{"formula": "zinc-blende silicon carbide", "case": "As_Si, charge +1", "xc": "HSE06", "distance between As and its 4 nearest C neighbours [Å]": 1.92, "As–C bond-stretching stiffness for each of the 4 C atoms closest to As [eV/Å²]": 11.6}